crystal & symmetry & case & theory & average in-plane stress (tensile positive) [GPa] \\
\hline
barium mercury zinc oxide Ba2HgZnO4 & #3 & (100)-plane biaxial strain: +4.5% & GGA-PBE & 4.179 \\
yttrium scandium indium nitride Y3ScIn2N6 & #47 & (001)-plane biaxial strain: +3% & r²SCAN & 10.43 \\
W2SeTe3 & #156 & (0001)-plane biaxial strain: -2.4% & rev-vdW-DF2 & -4.417 \\
Ge2BiSbTeSe4 & #8 & (100)-plane biaxial strain: -1.2% & GGA-PBE & -0.945 \\
HfZrSi2O8 & #119 & -4.5% biaxial strain in (001), no Poisson relaxation & GGA-PBEsol & -29.68 \\
copper gallium sulfide CuGaS2 & #156 & (0001)-plane biaxial strain: -4.5% & GGA-PBE & -6.730 \\
tungsten molybdenum oxide W3MoO12 & #99 & (001)-plane biaxial strain: -0.75% & GGA-PBEsol & -3.355 \\
K2NiF4-type Sr2SnO4 & #139 & +1.6% biaxial strain in (110), no Poisson relaxation & r²SCAN & 4.492 \\